Computed values

With spin-polarised G0W0@r2SCAN (with PBEsol+U's spin-orbit coupling added), we obtain for ZnMn(CO₃)₂ in R3̄ (start: r²SCAN) an Eg (r²SCAN+G₀W₀+SOC) of 5.96 eV, a CBM exchange splitting Δex (G₀W₀/r²SCAN + SOC) of 0.00 eV and a position of the lowest empty d state relative to the CBM from r²SCAN-based G₀W₀ with spin-orbit coupling of 0.60 eV.

Calculations on KGd(SeO4)2 in P-3m1 with DFT (r2SCAN) yield a max. atomic moment of 6.85 μB, a saturation magnetisation μ_0M_s of 0.38 T and a min(E_non-FM) − EFM of 0.0 meV per magnetic atom.

With DFT-PBE, we obtain for TiVF₆ in P3̄1c a mass density of 3.35 g/cm3, a decomposition energy (negative if stable) of 29 meV per atom and a cohesion energy of 5.33 eV atom⁻¹.

With DFT (r2SCAN), we obtain for ilmenite-type zinc metastannate a mass density of 6.76 g/cm3, a decomposition energy (negative if stable) of 55 meV per atom and a cohesion energy of 4.37 eV atom⁻¹.

Calculations on Li₃CuS₂ in I4̄2d with hybrid DFT (HSE06) yield a theoretical energy band gap of 3.38 eV.

With r2SCAN+U, we obtain for FeO in C2/c an energy of the lowest non-altermagnetic order relative to the lowest altermagnetic order of -18.6 meV per magnetic atom.

Calculations on K₄Co₃FeO₈ in P4̄ with r2SCAN+U yield a theoretical minimum direct band gap of 1.29 eV.

Calculations on CaPbSiO5 in P-1 with DFT (r2SCAN) yield a volume per atom of 13.1 Å³ per atom.

With DFT-PBE, we obtain for Cs₂NbF₆ in C2/m a magnetic moment per atom of 0.11 μ_B/atom.

Calculations on BaAgScTe3 in Cmcm with HSEsol yield a theoretical minimum direct band gap of 1.27 eV, a mass density of 6.30 g/cm3 and a decomposition energy (negative if stable) of 21 meV per atom.

With r2SCAN+rVV10, we obtain for LiBiO2 in Ibam a mass density of 7.22 g/cm3, a decomposition energy (negative if stable) of 12 meV per atom and a cohesion energy of 4.09 eV atom⁻¹.

Calculations on AgInSn₂S₆ in C2/m with hybrid DFT (HSE06) yield a theoretical energy band gap of 2.14 eV.

Calculations on Fe₅(OH)₃F₇ in P1 with r2SCAN+U yield a volume per atom of 10.6 Å³ per atom.

With DFT (r2SCAN), we obtain for TiKrCl3 in P63/mmc a volume per atom of 31.6 Å³ per atom.

With r2SCAN+U, we obtain for MnV2O6 in C2 a max. atomic moment of 3.96 μB, a saturation magnetisation μ_0M_s of 0.00 T and a min(E_non-FM) − EFM of -3 meV per magnetic atom.

With r2SCAN+rVV10, we obtain for Cs₂AgBr₄ in I4/mmm a magnetic moment per atom of 0.00 μ_B/atom.

With DFT-PBE, we obtain for NaCl-type scandium monoxide a theoretical energy band gap of 0.00 eV.

Calculations on BaBi₂ in P2₁/m with DFT (r2SCAN) yield a mass density of 7.99 g/cm3, a decomposition energy (negative if stable) of -21 meV per atom, a cohesion energy of 3.00 eV atom⁻¹ and a density of states at the Fermi energy of 0.124 per eV per atom.

Calculations on UNi₃Al₂ in P6/mmm with DFT (r2SCAN) yield a volume per atom of 14.8 Å³ per atom.

With r2SCAN+U fit to orders, we obtain for LiMn2F6 in P1 a spin-wave bandwidth (total-energy mapping method) of 65 meV, a Curie-Weiss temperature from energy mapping of 177 K, a magnon velocity from energy mapping of 5.4 km/s and a mean-field T_N from exchange constants fitted to magnetic orderings of 291 K.

Calculations on CsFeO2 in Fd-3m with spin-polarised G0W0@HSE06 yield a separation between the conduction band edge and the lowest unoccupied d level in G₀W₀ starting from HSE06 of 0.35 eV.

With r2SCAN+rVV10, we obtain for Hg₄MnS₅ in R3m a formation enthalpy of -0.37 eV atom⁻¹.

With DFT (r2SCAN), we obtain for La2Cr2O3S2 in I4/mmm a formation enthalpy of -2.52 eV atom⁻¹.

With DFT (r2SCAN), we obtain for Ca₂Fe₃O₇ in P1̄ a magnetic moment per atom of 0.00 μ_B/atom.

With r2SCAN+U, we obtain for spinel cobalt rhodite a mass density of 7.04 g/cm3 and a decomposition energy (negative if stable) of -44 meV per atom.

Calculations on KMn₅O₁₀ in I4/m with r2SCAN+U (remark: the magnetic order is undecided) yield a magnetic moment per atom of 0.25 μ_B/atom.

With DFT (r2SCAN), we obtain for Li₃Mo₃O₈ in R3m a theoretical minimum direct band gap of 0.66 eV.

Calculations on RaPbCl₆ in R3̄ with r2SCAN+rVV10 yield a Cl₂ release energy of 0.22 eV per molecule and a first-stage gravimetric Cl₂ release capacity of 11.0 %.

Calculations on Ti₂GeO₆ in C2 with hybrid DFT (HSE06) yield a theoretical minimum direct band gap of 5.21 eV, a mass density of 3.58 g/cm3 and a decomposition energy (negative if stable) of 56 meV per atom.

With DFT-PBE, we obtain for Lu₂Mo₃Si₄ in P2₁/c a magnetic moment per atom of 0.00 μ_B/atom.

With DFT (r2SCAN), we obtain for Ba₂AuN in P6₃/mmc a mass density of 7.12 g/cm3 and a cohesion energy of 3.75 eV atom⁻¹.

Calculations on α-potassium tetrabromozincate in P2₁/m with DFT-PBE yield a mass density of 3.06 g/cm3, a decomposition energy (negative if stable) of -24 meV per atom and a cohesion energy of 2.62 eV atom⁻¹.